PBEsol on r2SCAN geometries gives Pd impurity in cubic TiC in #225 (Δμ_i ≤ 0 and vacancy E_f ≥ 0 as the only bounds on the rich limits, no limits from other compounds) (remark: not checked against measurements) a Q_int (equilibrium, Ti-rich, from the most stable site) of 5.76 eV and a Q_int (equilibrium, C-rich, from the most stable site) of 6.43 eV.